Calculated properties

| Crystal | Symmetry | Case | Functional | Remark | ⁹¹Zr anisotropic hyperfine coupling constant b (A∥ = a + 2b) [MHz] |
|---|---|---|---|---|---|
| monoclinic ZrO2 | P2_1/c, no. 14 | Nb-F pair (Nb_{Zr}–F_{O}), charge 0, spin 1, on the O site with 3 Zr at a mean 2.09 Å, about C1 symmetry, nucleus: Zr with 7 O at 2.06 to 2.27 Å, 3.38 Å from the atom with the most spin | HSE06 hybrid DFT | hardly checked against measurements for such a metal; the isotropic part lacks core polarization | 0.24 |
| zircon (ZrSiO4) | - | H-H pair (H_{i}–H_{i}), charge +1, spin 1/2, about C1 symmetry, nucleus: Zr with 8 O at 2.16 to 2.49 Å, with the most spin | r2SCAN on HSE06 geometries | hardly checked against measurements for such a metal; this charge is never the stable one; the orbital term is left out, and may be large; the isotropic part lacks core polarization; in a test radical the isotropic part was over 25% off the all-electron value | 21.4 |
| ordered Hf0.5Zr0.5O2 | Pc, no. 7 | N-N pair (N_{O}–N_{O}), polar orthorhombic phase, Hf and Zr in alternate (001) planes, charge +1, spin 1/2, on the O site with 1 Hf and 2 Zr at a mean 2.11 Å and the O site with 1 Hf and 2 Zr at a mean 2.11 Å, about C1 symmetry, nucleus: Zr with 6 O at 2.11 to 2.34 Å and 1 N at 2.19 Å, 3.03 Å from the atom with the most spin | DD-PBE0 on HSE06 geometries | the isotropic part lacks core polarization | -8.01 |